Task: estimate the ωB97X-D3(BJ) result for the reactant complex of the gas-phase reaction Ru(EtCp)2 + C6H5OH → Ru(OC6H5)(EtCp) + EtCpH (singlet; second reactant: a molecular model of a phenolic hydroxyl; surface modeled: an oxidised carbon mask, or a resist; EtCpH: 1-ethylcyclopentadiene).
Answer: ruthenium–carbon distance for the bond that the reaction cleaves 2.16 Å, Mayer bond order of the Ru–C bond broken in the reaction 2.44, hydrogen–oxygen distance for the bond that the reaction cleaves 0.97 Å, Mayer bond order of the H–O bond broken in the reaction 0.90, distance between the Ru and O atoms that become bonded in the reaction 3.65 Å and Mayer bond order of the Ru–O bond formed in the reaction 0.00

Q: What does ωB97X-D3(BJ) give for gaseous RuMe2⁺ (quartet, cation of: dimethylruthenium)?
A: The distance from the ruthenium centre to a ligand carbon atom is 1.984 Å and the angle subtended at Ru by two C atoms is 108 degrees.

Q: What does ωB97X-D3(BJ) give for gaseous Ru(C6H6) (name: (benzene)ruthenium)?
A: The distance from the ruthenium centre to a ligand carbon atom is 2.227 Å.

Task: estimate the ωB97X-D3(BJ) result for gaseous RuMeF2⁻ (triplet, anion of: difluoro(methyl)ruthenium).
Answer: ruthenium–carbon distance 2.022 Å, distance from the ruthenium centre to a ligand fluorine atom 1.940 Å, minimum C-Ru-F angle 94 degrees, widest C–Ru–F angle 99 degrees and angle subtended at Ru by two F atoms 167 degrees

Task: estimate the ωB97X-D3(BJ) result for the reactant complex of the gas-phase ligand exchange Ru(CH3)Cp(CO)2 + AlH3 → RuH(CH3)(CO)2 + AlH2Cp (spin singlet).
Answer: ruthenium–carbon distance for the bond that the reaction cleaves 2.22 Å, Mayer bond order of the Ru–C bond broken in the reaction 2.06, aluminum–hydrogen distance for the bond that the reaction cleaves 1.60 Å, Mayer bond order of the Al–H bond broken in the reaction 0.94, distance between the Ru and H atoms that become bonded in the reaction 3.45 Å and Mayer bond order of the Ru–H bond formed in the reaction 0.00

Q: What does ωB97X-D3(BJ) give for the transition state of the gas-phase reaction Ru(C2H5)Cp(CO)2 + Si(NH2)4 → Ru(NHSi(NH2)3)Cp(CO)2 + C2H6 (singlet path; second reactant: a molecular model of an amino group; surface modeled: silicon nitride) (remark: another of the model's groups binds in the highest saddle, which may lie too low)?
A: The bond-breaking Ru···C distance is 2.33 Å, the Ru–C Mayer BO (bond being broken) is 0.50, the bond-breaking H···N distance is 1.37 Å, the H–N Mayer BO (bond being broken) is 0.28, the Ru-N distance (forming bond) is 2.16 Å and the MBO(Ru···N) for the bond being formed is 0.39.

Q: What does ωB97X-D3(BJ) give for the gas-phase ligand exchange Ru(C2H5)Cp(CO)2 + AlH3 → RuHCp(CO)2 + AlH2(C2H5)?
A: The r(Ru–C) of the reacting bond in the first reactant is 2.13 Å, the MBO of the reacting Ru–C bond in reactant 1 is 0.91, the Hirshfeld partial charge on the Ru atom of the first reactant is 0.33 e, the r(Al-H) for the reacting bond of reactant 2 is 1.59 Å, the Mayer bond order (MBO) of the reactive Al–H bond in the second reactant is 0.95 and the Hirshfeld charge on Al in the second reactant is 0.49 e.

Task: estimate the ωB97X-D3(BJ) result for the gas-phase ligand exchange Ru(EtCp)(dmpd) + Al(CH3)3 → Ru(EtCp)(CH3) + Al(dmpd)(CH3)2 (dmpd: 2,4-dimethylpentadienyl).
Answer: interatomic distance R(Ru-C) of the newly created bond in the first product 2.06 Å, Mayer bond order of the new Ru-C bond in the first product 0.93, q_Hirshfeld(Ru) in product 1 0.36 e, r(Al–C) for the bond formed in the second product 1.99 Å, Al-C Mayer BO (bond formed, product 2) 1.44 and Hirshfeld (stockholder) charge on the second product's Al atom 0.46 e

Task: estimate the ωB97X-D3(BJ) result for the transition state of the gas-phase protolysis Ru(C2H5)Cp(CO)2 + HI → Ru(C2H5)I(CO)2 + CpH (singlet path).
Answer: bond-breaking Ru···C distance 2.27 Å, Ru–C Mayer BO (bond being broken) 1.71, bond-breaking H···I distance 2.20 Å, H–I Mayer BO (bond being broken) 0.39, Ru-I distance (forming bond) 3.75 Å and MBO(Ru···I) for the bond being formed 0.14

Q: What does ωB97X-D3(BJ) give for the reactant complex of the gas-phase reaction Ru(EtCp)(dmpd) + Si(OH)(NH2)3 → Ru(OSi(NH2)3)(dmpd) + EtCpH (singlet; second reactant: a molecular model of a silanol on nitride; surface modeled: silicon nitride; EtCpH: 1-ethylcyclopentadiene, dmpd: 2,4-dimethylpentadienyl)?
A: The ruthenium–carbon distance for the bond that the reaction cleaves is 2.17 Å, the Mayer bond order of the Ru–C bond broken in the reaction is 2.28, the hydrogen–oxygen distance for the bond that the reaction cleaves is 0.97 Å, the Mayer bond order of the H–O bond broken in the reaction is 0.86, the distance between the Ru and O atoms that become bonded in the reaction is 3.57 Å and the Mayer bond order of the Ru–O bond formed in the reaction is 0.00.

Q: What does ωB97X-D3(BJ) give for an intermediate of the gas-phase ligand exchange Ru(EtCp)2 + Al(CH3)3 → Ru(EtCp)(CH3) + Al(EtCp)(CH3)2 (singlet state, after bond formation but before bond cleavage)?
A: The ruthenium–carbon distance for the bond that the reaction cleaves is 2.27 Å, the Mayer bond order of the Ru–C bond broken in the reaction is 0.97, the aluminum–carbon distance for the bond that the reaction cleaves is 2.09 Å, the Mayer bond order of the Al–C bond broken in the reaction is 0.63, the distance between the Ru and C atoms that become bonded in the reaction is 2.25 Å and the Mayer bond order of the Ru–C bond formed in the reaction is 0.51.

Task: estimate the ωB97X-D3(BJ) result for the gas-phase protolysis Ru(EtCp)(dmpd) + CH3OH → Ru(CH3O)(EtCp) + Hdmpd (Hdmpd: 2,4-dimethyl-1,3-pentadiene, dmpd: 2,4-dimethylpentadienyl).
Answer: r(Ru–C) of the reacting bond in the first reactant 2.13 Å, MBO of the reacting Ru–C bond in reactant 1 2.96, Hirshfeld partial charge on the Ru atom of the first reactant 0.34 e, r(H-O) for the reacting bond of reactant 2 0.96 Å and Mayer bond order (MBO) of the reactive H–O bond in the second reactant 0.98

Q: What does ωB97X-D3(BJ) give for gaseous RuMeCl3 (name: trichloro(methyl)ruthenium) (remark: a ground state's spin is unsure)?
A: The ruthenium–carbon distance is 1.978 Å, the distance from the ruthenium centre to a ligand chlorine atom is 2.173 Å, the angle subtended at Ru by C and Cl is 105 degrees and the angle subtended at Ru by two Cl atoms is 113 degrees.

Q: What does ωB97X-D3(BJ) give for the transition state of the gas-phase reaction RuCp2 + Si(NH2)4 → Ru(NH2)Cp + Si(NH2)3(cyclo[CHCHCHCHCH]) (singlet path, step 1 of 2; second reactant: a molecular model of an amino group; surface modeled: silicon nitride) (remark: another of the model's groups binds in the highest saddle, which may lie too low)?
A: The ruthenium–carbon distance for the bond that the reaction cleaves is 2.13 Å, the Mayer bond order of the Ru–C bond broken in the reaction is 1.60, the silicon–nitrogen distance for the bond that the reaction cleaves is 1.88 Å, the Mayer bond order of the Si–N bond broken in the reaction is 0.77, the distance between the Ru and N atoms that become bonded in the reaction is 2.12 Å and the Mayer bond order of the Ru–N bond formed in the reaction is 0.49.

Q: What does ωB97X-D3(BJ) give for the gas-phase reaction RuCp2 + Si(NH2)4 → Ru(NH2)Cp + Si(NH2)3(cyclo[CHCHCHCHCH]) (second reactant: a molecular model of an amino group; surface modeled: silicon nitride)?
A: The r(Ru–C) of the reacting bond in the first reactant is 2.17 Å, the MBO of the reacting Ru–C bond in reactant 1 is 2.44, the Hirshfeld partial charge on the Ru atom of the first reactant is 0.30 e, the r(Si-N) for the reacting bond of reactant 2 is 1.72 Å, the Mayer bond order (MBO) of the reactive Si–N bond in the second reactant is 1.18 and the Hirshfeld charge on Si in the second reactant is 0.46 e.

Task: estimate the ωB97X-D3(BJ) result for the gas-phase reaction RuCp2 + SiF(OSiH3)3 → RuCpF + Si(OSiH3)3(cyclo[CHCHCHCHCH]) (second reactant: a molecular model of a fluoride; surface modeled: silica).
Answer: r(Ru–C) of the reacting bond in the first reactant 2.17 Å, MBO of the reacting Ru–C bond in reactant 1 2.44, Hirshfeld partial charge on the Ru atom of the first reactant 0.30 e, r(Si-F) for the reacting bond of reactant 2 1.58 Å, Mayer bond order (MBO) of the reactive Si–F bond in the second reactant 1.22 and Hirshfeld charge of the reacting Si atom in the second reactant 0.63 e

Task: estimate the ωB97X-D3(BJ) result for the product complex of the gas-phase reaction Ru(cyclo[CHCHCHCHN])(EtCp) + SiH(NH2)3 → RuH(cyclo[CHCHCHCHN]) + Si(NH2)3(cyclo[C(CH2CH3)CHCHCHCH]) (singlet; second reactant: a molecular model of a hydride on nitride; surface modeled: silicon nitride).
Answer: ruthenium–carbon distance for the bond that the reaction cleaves 2.11 Å, Mayer bond order of the Ru–C bond broken in the reaction 2.48, silicon–hydrogen distance for the bond that the reaction cleaves 2.49 Å, Mayer bond order of the Si–H bond broken in the reaction 0.00, distance between the Ru and H atoms that become bonded in the reaction 1.56 Å and Mayer bond order of the Ru–H bond formed in the reaction 0.79

Q: What does ωB97X-D3(BJ) give for the gas-phase reaction Ru(C2H5)Cp(CO)2 + Si(OH)4 → Ru(OSi(OH)3)(C2H5)(CO)2 + CpH (second reactant: a molecular model of a silanol, in a model with no Si-H; surface modeled: silica)?
A: The r(Ru–C) of the reacting bond in the first reactant is 2.25 Å, the MBO of the reacting Ru–C bond in reactant 1 is 1.82, the Hirshfeld partial charge on the Ru atom of the first reactant is 0.33 e, the r(H-O) for the reacting bond of reactant 2 is 0.96 Å and the Mayer bond order (MBO) of the reactive H–O bond in the second reactant is 0.94.

Task: estimate the ωB97X-D3(BJ) result for the reactant complex of the gas-phase reaction RuCp2 + C6H5OH → Ru(OC6H5)Cp + CpH (singlet; second reactant: a molecular model of a phenolic hydroxyl; surface modeled: an oxidised carbon mask, or a resist).
Answer: ruthenium–carbon distance for the bond that the reaction cleaves 2.16 Å, Mayer bond order of the Ru–C bond broken in the reaction 2.49, hydrogen–oxygen distance for the bond that the reaction cleaves 0.97 Å, Mayer bond order of the H–O bond broken in the reaction 0.91, distance between the Ru and O atoms that become bonded in the reaction 3.58 Å and Mayer bond order of the Ru–O bond formed in the reaction 0.00

Q: What does ωB97X-D3(BJ) give for the transition state of the gas-phase ligand exchange Ru(CH3)Cp(CO)2 + AlH3 → RuH(CH3)(CO)2 + AlH2Cp (singlet channel, step 1 out of 2)?
A: The ruthenium–carbon distance for the bond that the reaction cleaves is 2.27 Å, the Mayer bond order of the Ru–C bond broken in the reaction is 1.24, the aluminum–hydrogen distance for the bond that the reaction cleaves is 1.60 Å, the Mayer bond order of the Al–H bond broken in the reaction is 0.78, the distance between the Ru and H atoms that become bonded in the reaction is 2.36 Å and the Mayer bond order of the Ru–H bond formed in the reaction is 0.14.

Task: estimate the ωB97X-D3(BJ) result for the reactant complex of the gas-phase ligand exchange Ru(C2H5)Cp(CO)2 + Al(CH3)3 → Ru(CH3)Cp(CO)2 + Al(C2H5)(CH3)2 (spin singlet).
Answer: ruthenium–carbon distance for the bond that the reaction cleaves 2.14 Å, Mayer bond order of the Ru–C bond broken in the reaction 0.91, aluminum–carbon distance for the bond that the reaction cleaves 1.97 Å, Mayer bond order of the Al–C bond broken in the reaction 1.07, distance between the Ru and C atoms that become bonded in the reaction 4.22 Å and Mayer bond order of the Ru–C bond formed in the reaction 0.00

Task: estimate the ωB97X-D3(BJ) result for the transition state of the gas-phase protolysis Ru(EtCp)(dmpd) + CH3OH → Ru(CH3O)(EtCp) + Hdmpd (singlet path; Hdmpd: 2,4-dimethyl-1,3-pentadiene, dmpd: 2,4-dimethylpentadienyl).
Answer: bond-breaking Ru···C distance 2.11 Å, Ru–C Mayer BO (bond being broken) 1.95, bond-breaking H···O distance 1.24 Å, H–O Mayer BO (bond being broken) 0.39, Ru-O distance (forming bond) 2.09 Å and MBO(Ru···O) for the bond being formed 0.41

Task: estimate the ωB97X-D3(BJ) result for the product complex of the gas-phase protolysis Ru(EtCp)(dmpd) + CH3OH → Ru(CH3O)(EtCp) + Hdmpd (singlet; Hdmpd: 2,4-dimethyl-1,3-pentadiene, dmpd: 2,4-dimethylpentadienyl).
Answer: ruthenium–carbon distance for the bond that the reaction cleaves 2.12 Å, Mayer bond order of the Ru–C bond broken in the reaction 2.41, hydrogen–oxygen distance for the bond that the reaction cleaves 2.56 Å, Mayer bond order of the H–O bond broken in the reaction 0.00, distance between the Ru and O atoms that become bonded in the reaction 2.05 Å and Mayer bond order of the Ru–O bond formed in the reaction 0.66

Task: estimate the ωB97X-D3(BJ) result for the transition state of the gas-phase reaction RuCp2 + SiH(OSiH3)3 → RuHCp + Si(OSiH3)3(cyclo[CHCHCHCHCH]) (singlet path, step 2 of 2; second reactant: a molecular model of a hydride; surface modeled: silica).
Answer: ruthenium–carbon distance for the bond that the reaction cleaves 2.14 Å, Mayer bond order of the Ru–C bond broken in the reaction 1.63, silicon–hydrogen distance for the bond that the reaction cleaves 1.71 Å, Mayer bond order of the Si–H bond broken in the reaction 0.41, distance between the Ru and H atoms that become bonded in the reaction 1.66 Å and Mayer bond order of the Ru–H bond formed in the reaction 0.51